{"formula": "orthorhombic Cs2KGaAs2", "sg": "#72", "xc": "rev-vdW-DF2", "heat of formation [eV/atom]": -0.53}
{"formula": "orthorhombic GaSCl", "sg": "#29", "xc": "r2SCAN+rVV10", "heat of formation [eV/atom]": -1.09}
{"formula": "rhombohedral La3Mg4Cd4", "sg": "#166", "xc": "DFT (r2SCAN)", "heat of formation [eV/atom]": -0.25}
{"formula": "monoclinic Be3H4F2", "sg": "#5", "xc": "hybrid DFT (HSE06)", "heat of formation [eV/atom]": -1.14}
{"formula": "monoclinic SrCa2N2", "sg": "#15", "xc": "DFT (r2SCAN)", "heat of formation [eV/atom]": -0.84}
{"formula": "ZrCoGa5", "sg": "P4/mmm", "xc": "DFT (r2SCAN)", "heat of formation [eV/atom]": -0.41}
{"formula": "orthorhombic Rb2Ni5Se5", "sg": "#71", "xc": "DFT (r2SCAN)", "heat of formation [eV/atom]": -0.57}
{"formula": "tetragonal Rb2MnCl5", "sg": "#123", "xc": "r2SCAN+U+rVV10", "heat of formation [eV/atom]": -1.81}
{"formula": "hexagonal LaNiIr4", "sg": "#187", "xc": "DFT (r2SCAN)", "heat of formation [eV/atom]": -0.41}
{"formula": "cubic RhAsS", "sg": "#198", "xc": "DFT (r2SCAN)", "heat of formation [eV/atom]": -0.74}
{"formula": "4H-ZnS", "xc": "DFT (PBE)", "heat of formation [eV/atom]": -0.82, "measured": "ZnS (sphalerite, F-43m): formation enthalpy = -206.9 kJ/mol (298 K)"}
{"formula": "Ce3Ni6Al14Ge6", "sg": "P-3m1", "xc": "DFT (r2SCAN)", "heat of formation [eV/atom]": -0.49}
{"formula": "Er4Sc2O9", "sg": "C2/m", "xc": "DFT (r2SCAN)", "heat of formation [eV/atom]": -3.91}
{"formula": "tetragonal Ga4AlN5", "sg": "#82", "xc": "r2SCANh", "heat of formation [eV/atom]": -0.86}
{"formula": "hexagonal AuVS2", "sg": "#194", "xc": "DFT (PBE)", "heat of formation [eV/atom]": -0.73}
{"formula": "monoclinic NaV4O5", "sg": "#8", "xc": "r2SCAN+U", "heat of formation [eV/atom]": -2.17}
{"formula": "monoclinic Sc2RuB6", "sg": "#10", "xc": "DFT (PBE)", "heat of formation [eV/atom]": -0.67}
{"formula": "orthorhombic UPt", "sg": "#63", "case": "spin-unpolarized", "xc": "DFT (r2SCAN)", "heat of formation [eV/atom]": -0.53}
{"formula": "orthorhombic VI2Br", "sg": "#63", "xc": "r2SCAN+rVV10", "heat of formation [eV/atom]": -0.83}
{"formula": "Na2RuNbO6", "sg": "R-3", "xc": "r2SCAN+rVV10", "heat of formation [eV/atom]": -2.10}
{"formula": "tetragonal Co2NiAl", "sg": "#123", "xc": "DFT (r2SCAN)", "heat of formation [eV/atom]": -0.25}
{"formula": "tetragonal KCaCo4As4", "sg": "#123", "xc": "DFT (r2SCAN)", "heat of formation [eV/atom]": -0.47}
{"formula": "tetragonal H2O", "sg": "#141", "case": "spin-unpolarized", "xc": "r2SCAN+rVV10", "heat of formation [eV/atom]": -1.06, "measured": "H2O (ice, P63/mmc): formation enthalpy = -70.4 kcal/mol (273 K, at 0 C, from gaseous H2 and O2)"}
{"formula": "tetragonal LiYF4", "sg": "#88", "xc": "DFT (PBE)", "heat of formation [eV/atom]": -3.76}
{"formula": "tetragonal CsKNi2F6", "sg": "#123", "xc": "r2SCAN+U", "heat of formation [eV/atom]": -2.62}
{"formula": "orthorhombic Sc2AlB2", "sg": "#65", "xc": "DFT (r2SCAN)", "heat of formation [eV/atom]": -0.69}
{"formula": "Ce4Ni15Al5", "sg": "Cmmm", "xc": "DFT (r2SCAN)", "heat of formation [eV/atom]": -0.47}
{"formula": "rhombohedral NaSnF3", "sg": "#148", "xc": "DFT (r2SCAN)", "heat of formation [eV/atom]": -2.64}
{"formula": "half-Heusler ScNiSb", "sg": "#216", "xc": "DFT (r2SCAN)", "heat of formation [eV/atom]": -0.99}
{"formula": "Cs2KMnF6", "sg": "I4/mmm", "xc": "DFT (PBE)", "heat of formation [eV/atom]": -2.72}
{"formula": "KPt2Al", "sg": "P63/mmc", "xc": "DFT (r2SCAN)", "heat of formation [eV/atom]": -0.52}
{"formula": "hexagonal Y6Pt7As5", "sg": "#189", "xc": "DFT (r2SCAN)", "heat of formation [eV/atom]": -1.31}